Calculated properties

gaseous Cr(CO)3, name: tricarbonylchromium
functional: binary-encounter-Bethe (BEB) theory on G0W0 levels//ωB97X-D3(BJ)
remark: not checked against measurements; a ground state's spin is unsure
σ_ion (total, electron impact, 50 eV): 12.4 Å²
σ_ion (total, electron impact, 70 eV): 13.7 Å²
σ_ion (total, electron impact, 100 eV): 13.9 Å²
σ_ion (total, electron impact, 200 eV): 12.0 Å²
σ_ion (total, electron impact, 500 eV): 7.54 Å²
σ_ion (total, electron impact, 1000 eV): 4.71 Å²

gaseous MgMe, name: methylmagnesium
functional: binary-encounter-Bethe (BEB) theory on G0W0 levels//ωB97X-D3(BJ)
remark: not checked against measurements
σ_ion (total, electron impact, 50 eV): 7.41 Å²
σ_ion (total, electron impact, 70 eV): 7.18 Å²
σ_ion (total, electron impact, 100 eV): 6.51 Å²
σ_ion (total, electron impact, 200 eV): 4.70 Å²
σ_ion (total, electron impact, 500 eV): 2.58 Å²
σ_ion (total, electron impact, 1000 eV): 1.52 Å²

gaseous Ru(MeCp)2, name: bis(methylcyclopentadienyl)ruthenium
functional: binary-encounter-Bethe (BEB) theory on G0W0 levels//ωB97X-D3(BJ)
remark: not checked against measurements
σ_ion (total, electron impact, 50 eV): 36.9 Å²
σ_ion (total, electron impact, 70 eV): 38.4 Å²
σ_ion (total, electron impact, 100 eV): 37.0 Å²
σ_ion (total, electron impact, 200 eV): 29.1 Å²
σ_ion (total, electron impact, 500 eV): 17.0 Å²
σ_ion (total, electron impact, 1000 eV): 10.2 Å²

gaseous Sc(NEtMe)2(OH), name: bis(ethylmethylamido)(hydroxo)scandium
functional: binary-encounter-Bethe (BEB) theory on G0W0 levels//ωB97X-D3(BJ)
remark: not checked against measurements
σ_ion (total, electron impact, 50 eV): 28.3 Å²
σ_ion (total, electron impact, 70 eV): 29.9 Å²
σ_ion (total, electron impact, 100 eV): 29.1 Å²
σ_ion (total, electron impact, 200 eV): 23.2 Å²
σ_ion (total, electron impact, 500 eV): 13.6 Å²
σ_ion (total, electron impact, 1000 eV): 8.26 Å²

gaseous Sc(NH2)2, name: diamidoscandium
functional: binary-encounter-Bethe (BEB) theory on G0W0 levels//ωB97X-D3(BJ)
remark: not checked against measurements
σ_ion (total, electron impact, 50 eV): 10.5 Å²
σ_ion (total, electron impact, 70 eV): 10.8 Å²
σ_ion (total, electron impact, 100 eV): 10.4 Å²
σ_ion (total, electron impact, 200 eV): 8.18 Å²
σ_ion (total, electron impact, 500 eV): 4.79 Å²
σ_ion (total, electron impact, 1000 eV): 2.90 Å²

gaseous Mo(NMe2)4, name: tetrakis(dimethylamido)molybdenum
functional: binary-encounter-Bethe (BEB) theory on G0W0 levels//ωB97X-D3(BJ)
remark: not checked against measurements
σ_ion (total, electron impact, 50 eV): 42.2 Å²
σ_ion (total, electron impact, 70 eV): 44.0 Å²
σ_ion (total, electron impact, 100 eV): 42.4 Å²
σ_ion (total, electron impact, 200 eV): 33.3 Å²
σ_ion (total, electron impact, 500 eV): 19.4 Å²
σ_ion (total, electron impact, 1000 eV): 11.7 Å²

gaseous RuO, name: ruthenium monoxide
functional: binary-encounter-Bethe (BEB) theory on G0W0 levels//ωB97X-D3(BJ)
remark: not checked against measurements
σ_ion (total, electron impact, 50 eV): 7.91 Å²
σ_ion (total, electron impact, 70 eV): 8.31 Å²
σ_ion (total, electron impact, 100 eV): 8.19 Å²
σ_ion (total, electron impact, 200 eV): 6.74 Å²
σ_ion (total, electron impact, 500 eV): 4.11 Å²
σ_ion (total, electron impact, 1000 eV): 2.53 Å²

gaseous Ni(PMe3), name: (trimethylphosphine)nickel
functional: binary-encounter-Bethe (BEB) theory on G0W0 levels//ωB97X-D3(BJ)
remark: not checked against measurements; a ground state's spin is unsure
σ_ion (total, electron impact, 50 eV): 19.9 Å²
σ_ion (total, electron impact, 70 eV): 21.0 Å²
σ_ion (total, electron impact, 100 eV): 20.6 Å²
σ_ion (total, electron impact, 200 eV): 17.2 Å²
σ_ion (total, electron impact, 500 eV): 10.8 Å²
σ_ion (total, electron impact, 1000 eV): 6.80 Å²

gaseous RhCp(CO)(NCMe), name: (acetonitrile)(carbonyl)(cyclopentadienyl)rhodium
functional: binary-encounter-Bethe (BEB) theory on G0W0 levels//ωB97X-D3(BJ)
remark: not checked against measurements
σ_ion (total, electron impact, 50 eV): 29.1 Å²
σ_ion (total, electron impact, 70 eV): 30.6 Å²
σ_ion (total, electron impact, 100 eV): 29.9 Å²
σ_ion (total, electron impact, 200 eV): 23.9 Å²
σ_ion (total, electron impact, 500 eV): 14.2 Å²
σ_ion (total, electron impact, 1000 eV): 8.63 Å²

gaseous CuCp(OH2), name: aqua(cyclopentadienyl)copper
functional: binary-encounter-Bethe (BEB) theory on G0W0 levels//ωB97X-D3(BJ)
remark: not checked against measurements
σ_ion (total, electron impact, 50 eV): 17.9 Å²
σ_ion (total, electron impact, 70 eV): 19.3 Å²
σ_ion (total, electron impact, 100 eV): 19.3 Å²
σ_ion (total, electron impact, 200 eV): 16.4 Å²
σ_ion (total, electron impact, 500 eV): 10.4 Å²
σ_ion (total, electron impact, 1000 eV): 6.55 Å²

gaseous HfCp(NH2), name: amido(cyclopentadienyl)hafnium
functional: binary-encounter-Bethe (BEB) theory on G0W0 levels//ωB97X-D3(BJ)
remark: not checked against measurements; spin-contaminated
σ_ion (total, electron impact, 50 eV): 21.0 Å²
σ_ion (total, electron impact, 70 eV): 21.4 Å²
σ_ion (total, electron impact, 100 eV): 20.4 Å²
σ_ion (total, electron impact, 200 eV): 15.7 Å²
σ_ion (total, electron impact, 500 eV): 9.06 Å²
σ_ion (total, electron impact, 1000 eV): 5.46 Å²

gaseous Fe(C6H6), name: (benzene)iron
functional: binary-encounter-Bethe (BEB) theory on G0W0 levels//ωB97X-D3(BJ)
remark: not checked against measurements; spin-contaminated
σ_ion (total, electron impact, 50 eV): 19.2 Å²
σ_ion (total, electron impact, 70 eV): 20.3 Å²
σ_ion (total, electron impact, 100 eV): 20.1 Å²
σ_ion (total, electron impact, 200 eV): 16.5 Å²
σ_ion (total, electron impact, 500 eV): 10.2 Å²
σ_ion (total, electron impact, 1000 eV): 6.28 Å²